Computed values

formula; system; theory; remark; adsorption energy (negative if bound) [eV]
H2 on Cl-precovered Ir(111) (7.8 Cl/nm²); simulation cell of 1.03 nm² in the surface plane; optB88-vdW//rev-vdW-DF2; "the same calculation in rev-vdW-DF2 missed its lab check on clean surfaces; the search may have missed a lower arrangement of the layer"; -0.15
Mo((CH3)3CN)2Cl2 adsorbed on Mo(110) precovered with 14.3 Al per nm²; 1.75 nm² cell; RPBE//rev-vdW-DF2; "the same calculation in rev-vdW-DF2 missed its lab check on clean surfaces; an adsorbed state may be short-lived; it may split as it lands"; -0.07